Si-alloyed polar Pca2₁ HfO2 with Si on 6.25% of cation sites, clamped to the polar phase's (001) plane at -3% biaxial strain, in its own lowest orientation, one quasi-random Hf30Si2O64 cell / r2SCAN+rVV10 / effective CN of Si: 5.1 / mean interatomic distance from Si to its bonded neighbors: 1.786 Å / effective CN of Hf: 6.5 / mean interatomic distance from Hf to its bonded neighbors: 2.113 Å / effective CN of O: 3.1 / mean interatomic distance from O to its bonded neighbors: 2.076 Å